Simulation summary

## DyZrSn (space group I4/mmm), (001) surface
DFT-r2SCAN results
work function: 2.80 eV

## C5Ni3Pr4(1 0 1) surface (space group C2/m, #12), nonmagnetic calculation
DFT-r2SCAN results
work function: 3.76 eV

## Li3MgAu2 (space group P-3m1), (01-12) surface
DFT-r2SCAN results
work function: 3.50 eV

## MgPd3Sn(1 0 0) surface (space group C2/c, #15)
DFT-r2SCAN results
work function: 4.47 eV

## Hf3N2Sc(0001) surface (space group P-3m1, #164)
DFT-r2SCAN results
work function: 4.64 eV

## indium(II) telluride-II(2 1 0) surface
r2SCAN+rVV10 results
work function: 4.44 eV

## Ge2Se(0 1 0) surface (space group Cmcm, #63)
r2SCAN+rVV10 results
work function: 4.74 eV

## Cu4Si2Y(1 3 0) surface (space group Cmmm, #65)
DFT-r2SCAN results
work function: 4.06 eV